First-principles data

| formula | space group | system | theory | remark | result |
|---|---|---|---|---|---|
| amorphous HfO<sub>2</sub> with 6.7 OH/nm² | - | reaction C6H15OSi* + H* → C6H16OSi at a full inhibitor layer of butyl(dimethylamino)dimethylsilane (bound by SiMe2(nBu)(NMe2) + H* → SiC6H15* + C2H7N; 2.5 per nm²), 1.19 nm² cell | transition-state theory on HSE06-D3(BJ)//r2SCAN+rVV10 | r2SCAN+rVV10 missed its lab check on layers' densities and losses; one patch of a glass that a learned potential made; other bonds change too | Arrhenius-form activation energy for release of the gaseous product from the surface at 250 °C 1.47 eV; log10[k<sub>des</sub>(product) (s⁻¹)] at 250 °C 6.0 |
| CsCl-type MgPd | Pm-3m | r2SCAN structure | LAK + Boltzmann transport with a constant mean free path | the same calculation in r2SCAN missed its lab check; the lattice has imaginary phonons at 295 K in one or more functionals | ordinary Hall coefficient R<sub>0</sub> in the weak-field limit at 295 K (negative for electron-like carriers) -0.559 ×10⁻¹⁰ m³/C |
| perovskite-phase CaZrO<sub>3</sub> | - | (111) film at +2% biaxial strain, space group P21/c, pseudocubic axes a ≤ b ≤ c, single domain at 0 K and fixed strain | LDA | not checked against measurements | smallest principal value of the zero-frequency dielectric tensor 28.6; middle eigenvalue of the static dielectric tensor 30.0; static dielectric constant ε<sub>s</sub> (largest principal component) 66.1 |
| bare (10-10) face of AlN | - | surface Al atom (bonded to 3 N, and to O of the adsorbate; 0.1 Å below the adsorbate-free surface's top heavy atom) beside intact adsorbed EtOH, coverage 1.08 per nm² | r2SCAN+rVV10 | at best metastable, as a reacted form is lower | length of the shortest aluminum–nitrogen bond 1.80 Å; maximum bond distance r<sub>max</sub>(Al–N) 1.87 Å; Al–O bond length to the adsorbate 1.90 Å |
| the gas-phase dissociative ionization e⁻ + Co(CO)2(NO)(N2) → Co(CO)2(NO)⁺ + N2 + 2 e⁻ | - | - | ωB97M-V//ωB97X-D3(BJ) | not checked against measurements; spin-contaminated | 0 K thermochemical limit for the reaction 7.72 eV |
| overlayer of CN on Al-terminated RuAl(100) | - | 1.07 nm² cell | r2SCAN+rVV10//rev-vdW-DF2 | not checked against measurements; the surface itself rearranges; at best metastable in rev-vdW-DF2; may be far too high, as forms that rebuild the surface were set aside | E<sub>f</sub>/adsorbate (mean) at 11.2 per nm², gas references CH<sub>4</sub>, NH<sub>3</sub> and H<sub>2</sub> 2.94 eV |
| an adlayer of atomic I on Al-terminated Al3Ti(110) | - | 1.4 nm² cell | RPBE//rev-vdW-DF2 | not checked against measurements; the surface itself rearranges | average formation energy per adsorbate at a coverage of 8.6 nm⁻², relative to gas-phase I2 -0.66 eV |
| reaction Rh(chd)* → Rh* + chd* on Rh(111) | - | chd: 1,3-cyclohexadiene | rev-vdW-DF2 | this method missed its lab check; DFT didn't follow the whole path | E<sub>a</sub> from the adsorbed reactant 0.70 eV |
| MoOBr adsorbed on the Mo (321) facet | - | - | RPBE//rev-vdW-DF2 | the same calculation in rev-vdW-DF2 missed its lab check on binding energies; some starts fell apart, so it may be short-lived | Gibbs free energy change on adsorption (harmonic) at 200 °C and 10 Pa -4.07 eV; Gibbs free energy change on adsorption (harmonic) at 300 °C and 10 Pa -3.77 eV; Gibbs free energy change on adsorption (harmonic) at 400 °C and 10 Pa -3.48 eV |
| a-In-Zn-O (cation ratio In:Zn = 1:1) | - | In atom (bonded to 5 O at 2.04 to 2.28 Å), defect-free, quenched sample 3 | HSE06 on r2SCAN geometries | such values missed their lab check, which had only other elements; a learned potential made the glass | ¹¹⁵In quadrupolar coupling constant C_Q -406 MHz |
| gas-phase reaction RhO2 → Rh + O2 | - | - | transition-state theory on PBE0-D3(BJ) with Lindemann falloff | the same calculation in ωB97M-V missed its lab check on main-group rates | common logarithm of the gas-phase rate coefficient in s⁻¹ at 300 °C, N<sub>2</sub> pressure 100 Pa -17.1 |
| solution equilibrium [Ga(H<sub>2</sub>O)<sub>6</sub>]^3+ + C<sub>2</sub>H<sub>8</sub>N<sub>2</sub> <=> [Ga(C<sub>2</sub>H<sub>8</sub>N<sub>2</sub>)(H<sub>2</sub>O)<sub>4</sub>]^3+ + 2 H<sub>2</sub>O with water as the solvent | - | ligand, in any protonation state: ethylenediamine | PBE0-D3(BJ)/SMD//B3LYP-D4 with 12 explicit outer waters | the same calculation in ωB97M-V/SMD missed its lab check; the method's mean absolute error on like measurements is 2.2 log units; a structure keeps a stray imaginary mode | log10 of the complex formation constant at 25 °C 14.3 |
| Y<sub>3</sub>Ag<sub>3</sub>Ga<sub>8</sub> | Immm, no. 71 | r2SCAN structure, axes a < b < c | r2SCAN+SOC | - | areal ballistic conductance for transport normal to the (001) plane 0.234 ×10¹⁵ S/m²; areal ballistic conductance for transport normal to the (100) plane 0.252 ×10¹⁵ S/m²; areal ballistic conductance for transport normal to the (010) plane 0.168 ×10¹⁵ S/m²; areal ballistic conductance for transport normal to the (110) plane 0.242 ×10¹⁵ S/m²; areal ballistic conductance for transport normal to the (101) plane 0.248 ×10¹⁵ S/m²; areal ballistic conductance for transport normal to the (011) plane 0.208 ×10¹⁵ S/m² |
| gas-phase dissociative electron attachment e⁻ + ZnEt2(NHMe2) → ZnEt(NHMe2) + C2H5⁻ | - | - | PBE0-D3(BJ)//ωB97X-D3(BJ) | not checked against measurements | 0 K thermochemical limit for the reaction 3.15 eV |
| an isolated pair of neutral Ne and Ga atoms | - | lowest electronic state found, relative to the separate atoms | scalar-relativistic PBE0 | not checked against measurements | pair interaction energy at an interatomic distance of 0.45 Å 841.8 eV; pair interaction energy at an interatomic distance of 0.5 Å 617.7 eV; pair interaction energy at an interatomic distance of 0.6 Å 354.2 eV; pair interaction energy at an interatomic distance of 0.7 Å 217.3 eV; pair interaction energy at an interatomic distance of 0.8 Å 134.3 eV; pair interaction energy at an interatomic distance of 0.9 Å 80.97 eV |
| the gas-phase reaction CoF2 + H2 → CoHF + HF | - | - | PBE0-D3(BJ) | - | absolute value of the TS imaginary frequency 664 cm⁻¹; R(H-H) at the transition state, bond breaking 1.129 Å; d(Co-F) of the breaking bond in the transition state 2.031 Å; F-H distance of the forming bond at the TS 1.103 Å; Co-H distance of the forming bond at the TS 1.688 Å |
| perovskite-phase DyAlO<sub>3</sub> | - | stress-free, space group Pnma, pseudocubic axes a ≤ b ≤ c | r2SCAN+rVV10 | - | unit cell parameter a 3.681 Å; lattice constant b 3.699 Å; c-axis length 3.699 Å; volume per f.u. 50.35 Å³ |
| pristine ruthenium (0001) substrate | - | intact adsorbed benzaldehyde, coverage 0.99 per nm² | r2SCAN on r2SCAN+rVV10 geometries | - | work function after adsorption 4.16 eV |
| free pair of neutral zirconium and platinum atoms | - | lowest electronic state found, spin-unrestricted | scalar-relativistic Hartree-Fock | unlike r2SCAN's | excess of α over β electrons at an interatomic distance of 0.35 Å 2; excess of α over β electrons at an interatomic distance of 0.6 Å 2; excess of α over β electrons at an interatomic distance of 0.7 Å 4 |
| amorphous In-Ga oxide (In:Ga = 1:1) | - | Ga atom (bonded to 4 O; 2.51 Å from the defect) at interstitial H (charge -1; as H on metal; nearest metals Ga at 1.6 Å, Ga at 2.5 Å, Ga at 2.5 Å, In at 2.9 Å and Ga at 3.2 Å) | LAK on r2SCAN geometries | such values missed their lab check; a learned potential made the glass; usually not the lowest form at this charge | ⁷¹Ga C_Q -23.5 MHz |
| cubic diamond (C) | - | substitutional F dopant, charge +1, no free-carrier scattering, 1e20 defects/cm³ | r2SCAN + T-matrix and Boltzmann transport | this method missed its lab check on dopants that give free carriers | lattice thermal conductivity κ<sub>L</sub> at room temperature in the mass-only approximation for defect scattering 1620 W m⁻¹ K⁻¹; phonon thermal conductivity at room temperature with defect-induced force-constant changes but no mass difference 661 W m⁻¹ K⁻¹ |
| (Be, O)-codoped Al<sub>0.67</sub>Sc<sub>0.33</sub>N in the layered hexagonal structure (buckling fixed at zero, 4.17% cation and 4.17% anion substitution, respectively) | - | stress-free, one quasi-random Al30Sc16Be2N46O2 cell | r2SCAN | the same calculation in HSE06 missed its lab check | theoretical VBM–CBM gap (counting any defect levels) 1.97 eV |
| Pca2₁ Hf<sub>0.5</sub>Zr<sub>0.5</sub>O<sub>2</sub> with 18.8% Y on cation sites, compensated by vacancies on 4.69% of O sites | - | stress-free, one quasi-random Hf13Zr13Y6O61 cell, single domain, axis 1 the long one and 3 along the polarization as counted from fluorite | r2SCAN | not checked against measurements; the polar phase is strongly distorted; a more distorted form of the stress-free polar phase is lower | stress-form piezoelectric constant (e31) -0.32 C m⁻²; stress-form piezoelectric constant (e32) -0.79 C m⁻²; stress-form piezoelectric constant (e15) 0.07 C m⁻²; stress-form piezoelectric constant (e24) 0.67 C m⁻² |
| gas-phase reaction B(NHtBu)3 → B(NH2)(NHtBu)2 + Me2C=CH2 | - | - | transition-state theory on PBE0-D3(BJ) | not checked against measurements | log10[k∞(200 °C)/s⁻¹] -17.8; log10[k∞(300 °C)/s⁻¹] -12.4; log10[k∞(400 °C)/s⁻¹] -8.6 |
| anatase TiO<sub>2</sub> | I4<sub>1</sub>/amd, no. 141 | Fe on the Ti site, in its lowest form at each charge | HSE06 | the supercell may bias an open shell's anisotropy; not checked against measurements | E<sub>form</sub>(ε<sub>biax</sub> = -2%) − E<sub>form</sub>(ε<sub>biax</sub> = 0), (001) plane, q = -2, E<sub>F</sub> = E<sub>V</sub> 370 meV; change in defect formation energy at -1% strain under uniaxial stress along [100], charge state -2, Fermi level at the VBM 81 meV |
| [VO<sub>2</sub>F<sub>2</sub>(OH)]²⁻(aq) | - | trigonal bipyramidal, singlet | B3LYP-D4/C-PCM with no outer waters | - | O–H bond length for the most positively charged H 0.969 Å; zero-point vibrational energy 60.2 kJ mol⁻¹; CN(V) 5 |
| wurtzite GaN | P63mc | interstitial F, charge -1, no free-carrier scattering, 1e20 defects/cm³ | PBEsol (partly with r2SCAN force constants) + T-matrix and Boltzmann transport | the same calculation in r2SCAN missed its lab check on dopants that give free carriers; the defect's scattering is probably a little low | average phonon-defect relaxation rate 1/τ at 1 THz, force-constant change only 0.059 ns⁻¹; average phonon-defect relaxation rate 1/τ at 1.5 THz, force-constant change only 0.29 ns⁻¹; average phonon-defect relaxation rate 1/τ at 2 THz, force-constant change only 0.87 ns⁻¹; average phonon-defect relaxation rate 1/τ at 3 THz, force-constant change only 4.0 ns⁻¹; average phonon-defect relaxation rate 1/τ at 4 THz, force-constant change only 16 ns⁻¹; average phonon-defect relaxation rate 1/τ at 6 THz, force-constant change only 29 ns⁻¹ |
| amorphous indium gallium zinc oxide with an atomic ratio of In:Ga:Zn = 1:3:2 | - | O atom (bonded to 1 In and 2 Ga at 1.86 to 2.18 Å), defect-free, quenched sample 3 | LAK on r2SCAN geometries | such values missed their lab check; a learned potential made the glass | ¹⁷O C_Q 4.23 MHz |
| periodic stack of TiO<sub>2</sub> and ZrO<sub>2</sub> (110) layers sharing one rutile lattice | - | 2 and 1 cation planes in turn, stress-free, space group P-1 | DD-PBE0 on r2SCAN+rVV10 geometries | not checked against measurements; the rutile cell can't hold a distortion that may lower it | theoretical VBM–CBM gap 3.70 eV |
| free pair of neutral chromium and barium atoms | - | lowest electronic state found, spin-unrestricted | scalar-relativistic ωB97M-V | unlike r2SCAN's | excess of α over β electrons at an interatomic distance of 1.3 Å 2; excess of α over β electrons at an interatomic distance of 1.4 Å 2; excess of α over β electrons at an interatomic distance of 1.5 Å 2; excess of α over β electrons at an interatomic distance of 1.6 Å 2; excess of α over β electrons at an interatomic distance of 2.6 Å 6 |
| transformation of H<sub>3</sub>PO<sub>4</sub> plus Si(OH)(NHSiH<sub>3</sub>)<sub>3</sub> into SiH<sub>3</sub>(NH<sub>2</sub>) plus Si(OH)(NHSiH<sub>3</sub>)<sub>2</sub>(OP(O)(OH)<sub>2</sub>) under aqueous conditions | - | undissociated molecules at 1 mol/L in pure water, no explicit solvent | LC-ωPBE-D3(BJ)/SMD//B3LYP-D4 | checked against only a few measurements | free energy of reaction ΔG<sub>r</sub> (T = 25 °C) -38.7 kJ mol⁻¹ |
| dried a-SiO<sub>2</sub> with strained, exposed Si atoms and 1.4 free OH groups per nm² | - | C atom (in C4H10O3P; bonded to 3 H and C) of reacted BuPO3H2 (split into C4H10O3P (on Si) and H (on O)), coverage 0.69 per nm² | HSE06 ΔSCF on r2SCAN+rVV10 geometries | its lab check passed, but had no case like this; one small patch, and a learned potential made the glass; the surface is metastable, as it has a lower form; other products may be lower | C 1s core-level binding energy (CLBE, from the surface's pre-adsorption vacuum level, aligned to one measured peak) 290.43 eV |